- Be in bcc Mo at the Σ = 3 symmetric tilt boundary, GB plane (111), rotation axis [1-10], 1 solute atom per 0.69 nm²: r2SCAN (remark: not checked against measurements) free-surface segregation energy, ΔE_seg^FS, relative to substitutional solute in bulk Mo, for the lowest-energy site on either fracture surface (negative = segregation favored) -1.02 eV